Crystal  Symmetry  Case  Functional  Remark  Result
α-quartz SiO2  -  P replacing O (PO), total magnetization (μB): 0 for q = +3, 1 for q = +2  DD-r²SCAN  it has rearranged away from the named sites; one charge is never the lowest (negative U); a lower electronic state was found; an unsure charge correction; such values missed their lab check  vertical emission energy if radiative (electron capture at charge +3) 4.98 eV; vertical photoionization energy (electron release from charge +2) 10.04 eV; vertical emission energy if radiative (hole capture at charge +2) 0.54 eV; vertical photoionization energy (hole release from charge +3) 5.60 eV
zinc-blende SiGe  F-43m  Re on Si's site, an ordered alloy, net spin 1 μB at charge 0 and 0 μB at charge -1  HISS  such values missed their lab check  vertical emission energy if radiative (electron capture at charge 0) 0.61 eV; vertical photoionization energy (electron release from charge -1) 0.71 eV; vertical emission energy if radiative (hole capture at charge -1) 0.64 eV; vertical photoionization energy (hole release from charge 0) 0.74 eV
monoclinic HfO2  P21/c  Te on O's site, on the O site with 4 Hf neighbours at a mean 2.20 Å, net spin 0 μB at charge +4 and 1 μB at charge +3  DD-r²SCAN  it has rearranged away from the named sites; one charge is never the lowest (negative U); an unsure charge correction; the host also self-traps holes; such values missed their lab check  vertical emission energy if radiative (hole capture at charge +3) 1.66 eV; vertical photoionization energy (hole release from charge +4) 4.81 eV
β-Si3N4  P63/m  Rh on Si's site, net spin 1 μB at charge 0 and 2 μB at charge -1  HISS  such values missed their lab check  vertical emission energy if radiative (electron capture at charge 0) 3.47 eV; vertical photoionization energy (electron release from charge -1) 5.03 eV; vertical emission energy if radiative (hole capture at charge -1) 1.59 eV; vertical photoionization energy (hole release from charge 0) 3.16 eV